DFT-PBEsol run on cubic Cu1 Pd1 Sc1 Sn1 [F-43m, No. 216], (1 1 0) facet, 4.5 Å thick film finished: work function = 3.95 eV
DFT (LDA) run on monoclinic Hf2 S3 Se3 V1 [Cm, No. 8], isolated sheet, number of layers: 2 finished: work function = 5.95 eV